Within HSE06 + transition-state theory with r2SCAN prefactors, O vacancy in amorphous In–Zn–O with a cation ratio In:Zn of 1:3 (mean over samples) (remark: a learned potential made the glass; not checked against measurements) is found to have a log10 of the defect diffusion coefficient in cm²/s at 100 °C, with the Fermi level at the CBM and trapping at charge 0 of -19.5, a log10 of the defect diffusion coefficient in cm²/s at 200 °C, with the Fermi level at the CBM and trapping at charge 0 of -15.6, a log10 of the defect diffusion coefficient in cm²/s at 300 °C, with the Fermi level at the CBM and trapping at charge 0 of -13.1 and a log10 of the defect diffusion coefficient in cm²/s at 400 °C, with the Fermi level at the CBM and trapping at charge 0 of -11.4.
interstitial H in non-crystalline SnO₂ (simulation cell of 156 atoms, sample ID 4) was studied in HSE06 + transition-state theory with r2SCAN prefactors (remark: a learned potential made the glass; the activation energy is too high, to judge by measurements on In-Ga-Zn oxides), where its log D (base 10, D in cm²/s) for the +1 charge state at 100 °C equals -18.0, its log D (base 10, D in cm²/s) for the +1 charge state at 200 °C equals -14.7, its log D (base 10, D in cm²/s) for the +1 charge state at 300 °C equals -12.4 and its log D (base 10, D in cm²/s) for the +1 charge state at 400 °C equals -10.8.